Calculated properties

We ran rev-vdW-DF2 on an iodine dopant on a sulfur site (I_S) (site 1 of 3) in TiPt4S3Se7 (P3m1) (1 in every 9 substituted) and found that its average DOS within approximately ±0.4 eV of the Fermi level is 0.298 states/eV per atom. When a neutral vacant gold site (Va_Au) in Mg4Pt2PdAu (R-3m) (32-atom supercell) is calculated with rev-vdW-DF2, the average DOS within approximately ±0.4 eV of the Fermi level is 0.340 states/eV per atom. We ran DFT (r2SCAN) on NbMoAs4 (P2/m) and found that its average DOS within approximately ±0.4 eV of the Fermi level is 0.337 states/eV per atom. We ran DFT (r2SCAN) on a chlorine dopant on a selenium site (Cl_Se) in In2TeSe (R-3m) (1 in every 7 substituted) and found that its average DOS within approximately ±0.4 eV of the Fermi level is 0.453 states/eV per atom. When neutral antisite cobalt on the nickel sublattice (Co_Ni) (10-fold site) in YCo4Ni8 (C2/m) (26-atom supercell) is calculated with hybrid DFT (HSE06), the average DOS within approximately ±0.4 eV of the Fermi level is 0.262 states/eV per atom, the spin polarization near the Fermi level is -12.75 %, the total spin magnetic moment of the cell is 28.37 μ_B and the max. atomic spin moment m_s is 2.107 μ_B. We ran mBEEF on Pt5Al (P4/mmm) and found that its average DOS within approximately ±0.4 eV of the Fermi level is 0.962 states/eV per atom. When Y2IrNi3Ga4 (C222) is calculated with hybrid DFT (HSE06), the average DOS within approximately ±0.4 eV of the Fermi level is 0.462 states/eV per atom. We ran DFT (LDA) on Y3Fe2Ge7 (P2/m) and found that its average DOS within approximately ±0.4 eV of the Fermi level is 0.582 states/eV per atom. We ran hybrid DFT (HSE06) on a rhodium dopant on a platinum site (Rh_Pt) in PtCu3 (Pm-3m) (1 in every 8 substituted) and found that its average DOS within approximately ±0.4 eV of the Fermi level is 0.328 states/eV per atom. When a selenium dopant on a phosphorus site (Se_P) (6-fold site) in Mo2P3 (P-6m2) (1 in every 21 substituted) is calculated with DFT (LDA), the average DOS within approximately ±0.4 eV of the Fermi level is 0.275 states/eV per atom. We ran DFT (r2SCAN) on a ruthenium dopant on an iron site (Ru_Fe) (site 1 of 3) in Ti4Fe3Pd (P4/mmm) (1 in every 12 substituted) (remark: doubtful) and found that its average DOS within approximately ±0.4 eV of the Fermi level is 0.726 states/eV per atom, its spin polarization near the Fermi level is -3.17 %, its total spin magnetic moment of the cell is 5.14 μ_B and its max. atomic spin moment m_s is 2.013 μ_B. We ran HSEsol on a lanthanum dopant on a barium site (La_Ba) in BaCa2Mg (C2/m) (1 in every 8 substituted) and found that its average DOS within approximately ±0.4 eV of the Fermi level is 0.883 states/eV per atom. We ran hybrid DFT (HSE06) on GdCoSi3 (Fmm2) and found that its average DOS within approximately ±0.4 eV of the Fermi level is 0.241 states/eV per atom, its spin polarization near the Fermi level is 3.14 % and its max. atomic spin moment m_s is 7.071 μ_B. When a cadmium dopant on a titanium site (Cd_Ti) (7-fold site) in Ti5Se4 (I4/m) (1 in every 15 substituted) is calculated with DFT-PBEsol, the average DOS within approximately ±0.4 eV of the Fermi level is 0.718 states/eV per atom. When BaMgAl2Si (Imm2) is calculated with DFT-PBEsol, the average DOS within approximately ±0.4 eV of the Fermi level is 0.352 states/eV per atom. When an indium dopant on a gallium site (In_Ga) (4-fold site) in Ca2Ir4Ga3Al (P-4m2) (1 in every 12 substituted) is calculated with DFT-PBEsol, the average DOS within approximately ±0.4 eV of the Fermi level is 0.425 states/eV per atom.